Simulation summary

- the reaction TiI4* + AlH3* → AlH3I* + TiI3* on Al-terminated γ-TiAl(110): harmonic transition-state theory on optB88-vdW//rev-vdW-DF2 (remark: the same calculation in rev-vdW-DF2 missed its lab check on barriers; a bond is so stretched that an adsorbate may be little more than its pieces; only an estimate, as no saddle converged; further bonds break past the saddle) log₁₀(k_−1/s⁻¹), reverse step, per site with θ = 1 for each reacting adsorbate, T = 300 °C -3.7
- aqueous cleavage of the Si-O bond of Si(OSi(OH)3)(OH)2-OSi(OH)3 (a cluster model of SiO2) by OH⁻, 3 further explicit waters, etchant at 1 mol/L, associative path: LC-ωPBE-D3(BJ)/SMD//B3LYP-D4 (remark: this method missed its lab check) maximum Gibbs energy rise from the reactants or any minimum to a later transition state at 25 °C 57.0 kJ mol⁻¹, decadic logarithm of the Eyring–Polanyi rate per bond in s⁻¹ at 25 °C with etchant at 1 mol dm⁻³ 2.8
- amorphous SiO2 with a surface OH concentration of 4.1 per nm², reaction O-H* + O-Zr(NMe2)3* → (O)2Zr(NMe2)2* + HNMe2 (later ligand exchange; following O-H* + Zr(NMe2)4 → O-Zr(NMe2)3* + HNMe2; the grafted Zr is bonded to one O of the surface), 1.45 nm² cell: RPBE//r2SCAN+rVV10 (remark: not checked against measurements; may be largely strain; one patch of a glass that a learned potential made; other bonds change too) reaction energy to the separated products -1.03 eV, ΔEr to the adsorbed product state, prior to desorption -1.05 eV, desorption energy of the gas-phase product 0.03 eV
- IrAl in Pm-3m, free-standing 1.12 nm thick (111) film, 13 atomic layers, both faces Al-terminated, 300 K, current along [1-21]: RPBE on rescaled r2SCAN geometries (remark: not checked against measurements) ballistic conductance per width G/W at -0.2 eV relative to the Fermi level 9.53 G₀/nm, ballistic conductance per width G/W at -0.1 eV relative to the Fermi level 8.76 G₀/nm, ballistic conductance per width G/W at +0.1 eV relative to the Fermi level 7.35 G₀/nm, ballistic conductance per width G/W at +0.2 eV relative to the Fermi level 6.80 G₀/nm
- HfO2:Sr (Pca2₁, 3.12% cation-site substitution, 1.56% of O sites vacant for charge balance), (001) film at -1% biaxial strain, one quasi-random Hf31SrO63 cell, uniform polarization reversal with oxygen crossing the cation planes, through Pbcm: r2SCAN+rVV10 cell volume per cation at the saddle point 32.48 Å3, calculated electronic band gap (at the transition state) 3.87 eV
- gas-phase dissociative electron attachment e⁻ + SnMeBr2 → SnBr2⁻ + CH3: PBE0-D3(BJ)//ωB97X-D3(BJ) (remark: not checked against measurements) thermochemical threshold Eth(0 K) -0.70 eV
- La-substituted wurtzite Al0.67Sc0.33N (2.08% cation-site substitution), stress-free, one quasi-random Al31Sc16LaN48 cell: r2SCAN+rVV10 cell volume normalised by the number of cation sites 23.34 Å3, c/a ratio 1.529, mean wurtzite internal parameter u 0.3959
- tetragonal (P42/nmc) ZrO2 with Nd on 6.25% of the cation sites and compensating vacancies on 1.56% of the O sites, stress-free, one quasi-random Zr30Nd2O63 cell: LDA (remark: the same calculation in r2SCAN+rVV10 missed its lab check) E − E_Pca2_1 -21.0 meV per formula unit
- bare Ru(0001) surface, reaction Ru(tmm)(CO)3 → Ru(tmm)(CO)2* + CO* (Ru(tmm)(CO)3 = tricarbonyl(trimethylenemethane)ruthenium) at a full inhibitor layer of aniline (bound by aniline → C6H6N* + ½ H2; 1.9 per nm²), 1.57 nm² cell, gas at 10 Pa: transition-state theory on r2SCAN+rVV10 (remark: not checked against measurements; the product can fall back, so it assumes a further step that takes 1 s; with estimated vibrations) log10(net TOF / s⁻¹) at 150 °C, without competing reactions 2.7, log10(net TOF / s⁻¹) at 250 °C, without competing reactions 2.2, log10(net TOF / s⁻¹) at 350 °C, without competing reactions 1.8
- breakup of the free negative ion WOF4(AsH3)⁻ into WOF3(AsH3) and F⁻ fragments: ωB97M-V//ωB97X-D3(BJ) (remark: not checked against measurements) E_diss at 0 K 3.97 eV
- layered-hexagonal AlN with zero layer buckling imposed, clamped to the wurtzite phase's (0001) plane at +1% biaxial strain: PBEsol (remark: not checked against measurements) lattice parameter a 3.144 Å, c-axis lattice parameter 4.347 Å
- pristine surface of amorphous InGaZnO4, N atom (bonded to 3 Si, and to Zn of the surface) of intact adsorbed trisilylamine, coverage 0.86 per nm²: r2SCAN ΔSCF on r2SCAN+rVV10 geometries (remark: not checked against measurements; one small patch, and a learned potential made the glass; at best metastable, as a reacted form is lower) N 1s binding energy shift relative to N bonded to 3 Si in gas-phase SiH3(NSi2H6) -0.30 eV, N 1s initial-state shift vs. N bound to 3 Si in SiH3(NSi2H6)(g) 1.30 eV, final-state contribution to the N 1s core-level shift relative to N bonded to 3 Si in gas-phase SiH3(NSi2H6) -1.60 eV